HSE gives S_N in AlN (charge 0, spin 1/2, about Cs symmetry, nucleus: Al with 4 N at 1.86 to 1.90 Å, 4.99 Å from the atom with the most spin, mean of 2 alike) (remark: the isotropic part lacks core polarization) an a_iso(²⁷Al) of 38.9 MHz and a ²⁷Al dipolar hyperfine coupling b (A∥ = a_iso + 2b) of 1.49 MHz.